Task: estimate the PW91 result for ordered Mg0.8Cd0.2S [I-4m2] (remark: doubtful: it includes the strain energy of another functional's geometry).
Answer: heat of formation -1.3 eV atom⁻¹

Q: What does DFT-r2SCAN give for Ba3CdGe4Si [Cm] (remark: doubtful: it includes the strain energy of another functional's geometry)?
A: The heat of formation is -0.5 eV atom⁻¹.

Task: estimate the DFT-PBE result for Co3NiSiGe [Pm].
Answer: heat of formation -0.3 eV atom⁻¹

Task: estimate the DFT-PBEsol result for MnFe2Co [P4mm].
Answer: heat of formation 0.0 eV atom⁻¹

Q: What does rev-vdW-DF2 give for a free-standing 2D crystal of SnSb2Te4 [R-3m] (1 monolayer)?
A: The heat of formation is -0.1 eV atom⁻¹.

Task: estimate the PBE+D3(BJ) result for ordered WSe1.5S0.5 [Cm].
Answer: heat of formation -0.7 eV atom⁻¹

Q: What does r2SCAN+SOC give for Li4MgHg2Ge [R3m] (remark: doubtful: it includes the strain energy of another functional's geometry)?
A: The heat of formation is -0.4 eV atom⁻¹.

Task: estimate the r2SCAN+rVV10 result for a free-standing 2D crystal of HfTeS2 [P2_1/m] (1 monolayer) (remark: doubtful: it includes the strain energy of another functional's geometry).
Answer: heat of formation -1.2 eV atom⁻¹

Task: estimate the DFT-PBE result for NaBiS2 [Fdd2].
Answer: heat of formation -0.8 eV atom⁻¹

Q: What does r2SCAN+D3(BJ)-ATM give for Mg2Cd2HgSe5 [C2]?
A: The heat of formation is -0.9 eV atom⁻¹.

Task: estimate the r2SCAN+rVV10 result for Ir2PdNi3Si3 [Amm2] (remark: doubtful: it includes the strain energy of another functional's geometry).
Answer: heat of formation -0.6 eV atom⁻¹

Q: What does DFT-PBE give for GaAlAsP [Cm] (remark: doubtful: it includes the strain energy of another functional's geometry)?
A: The heat of formation is -0.5 eV atom⁻¹.

Task: estimate the SevenNet-l3i5 (machine-learned potential) result for WTiN2 [P-3m1].
Answer: heat of formation -0.9 eV atom⁻¹

Task: estimate the DFT-r2SCAN result for Mo3WPt6Au6 [I4mm] (remark: doubtful: it includes the strain energy of another functional's geometry).
Answer: heat of formation 0.2 eV atom⁻¹

Task: estimate the DFT-PBEsol result for HfTiN2 [Pmmn] (remark: doubtful: it includes the strain energy of another functional's geometry).
Answer: heat of formation -1.9 eV atom⁻¹

Task: estimate the PET-MAD-S 1.6 (machine-learned potential) result for HfZrSe3Te [Pm] (remark: doubtful: it includes the strain energy of another functional's geometry).
Answer: heat of formation -1.4 eV atom⁻¹

Task: estimate the DFT-PBE result for PtAu [P4/mmm].
Answer: heat of formation 0.1 eV atom⁻¹

Q: What does DFT-PBEsol give for petedunnite (CaZnSi2O6)?
A: The heat of formation is -2.7 eV atom⁻¹.

Task: estimate the MACE-MPA-0 (machine-learned potential) result for Fe2Mn [I4/mmm].
Answer: heat of formation 0.1 eV atom⁻¹

Q: What does RPBE give for Mg2Al3InS8 [R-3m]?
A: The heat of formation is -1.1 eV atom⁻¹.

Task: estimate the PET-MAD-S 1.6 (machine-learned potential) result for Mg2Zn2STe3 [Pmm2].
Answer: heat of formation -0.9 eV atom⁻¹

Q: What does DFT-PBE give for Cu2InAlO4 [P-3m1]?
A: The heat of formation is -1.5 eV atom⁻¹.

Task: estimate the PET-MAD-S 1.6 (machine-learned potential) result for Cu3Au-type TiZn3.
Answer: heat of formation -0.2 eV atom⁻¹

Q: What does DFT-PBEsol give for a free-standing 2D crystal of NbW3TeS3Se4?
A: The heat of formation is -0.7 eV atom⁻¹.

Task: estimate the PET-MAD-S 1.6 (machine-learned potential) result for NbSSe [P-3m1] (remark: doubtful: it includes the strain energy of another functional's geometry).
Answer: heat of formation -1.1 eV atom⁻¹

Q: What does DFT-PBE give for NbWS4 [Cm] (remark: doubtful: it includes the strain energy of another functional's geometry)?
A: The heat of formation is -0.9 eV atom⁻¹.

Task: estimate the DFT-PBE result for CSi2 [Cm] (remark: doubtful: it includes the strain energy of another functional's geometry).
Answer: heat of formation 0.2 eV atom⁻¹

Task: estimate the DFT (LDA) result for SiGe [R-3m] (remark: doubtful: it includes the strain energy of another functional's geometry).
Answer: heat of formation 0.0 eV atom⁻¹

Task: estimate the PBEsol+D3 result for ordered In0.5Ga0.5P [P3m1] (remark: doubtful: it includes the strain energy of another functional's geometry).
Answer: heat of formation -0.3 eV atom⁻¹

Task: estimate the DFT-PBE result for Au2Cu [P-3m1].
Answer: heat of formation 0.0 eV atom⁻¹

Q: What does DFT (LDA) give for Hf5ZrNi3Pt3Ge6 [Pmm2] (remark: doubtful: it includes the strain energy of another functional's geometry)?
A: The heat of formation is -0.9 eV atom⁻¹.

Q: What does DFT-PBE give for MoO3 [P6/mmm]?
A: The heat of formation is -1.8 eV atom⁻¹.
Experimentally, MoO3 (orthorhombic MoO3 type, Pnma) has a formation enthalpy of -180.3 kcal/mol (298 K).